Simulation summary

At the transition-state theory on ωB97M-V//r2SCAN+rVV10 level, the etch step (*O)SiF3 + HF(g) → *OH + SiF4(g) (HF breaking the last Si-O back bond; once the site has reacted with 2 HF) on amorphous SiO2 slab with an areal density of 4.1 OH per nm² (initial bond lengths at one Si site: Si–F 1.56, 1.57, 1.57 Å, Si–O 1.60 Å, cell area 1.45 nm²) (remark: r2SCAN+rVV10 missed its lab check on barriers; a lower path may exist; one patch of a glass that a learned potential made; one site of one small amorphous model; the surface is metastable, as it has a lower form) shows a log10 of the rate constant (s⁻¹) from the adsorbed state at 25 °C of -10.4, a log10 of the rate constant (s⁻¹) from the adsorbed state at 250 °C of -0.7 and a log10 of the rate constant (s⁻¹) from the adsorbed state at 600 °C of 4.4.